First-principles data

GaAgP2Se2S4 in P1, triclinic / r²SCAN+D3(BJ) / avg. NN distance (Se) 2.201 Å
ZnPSeS2 in P-1, triclinic / HSE06+D3 / avg. NN distance (Se) 2.182 Å
Mg2SiTe3Se in Cm, monoclinic / r²SCAN / avg. NN distance (Se) 2.295 Å / avg. NN distance (Te) 2.515 Å
Ga2In2Te3Se3 in Cm, monoclinic / r²SCAN+D3(BJ) / avg. NN distance (Se) 2.473 Å / avg. NN distance (Te) 2.595 Å
SrAs2SeS3 in P1 / r²SCAN / avg. NN distance (Se) 2.487 Å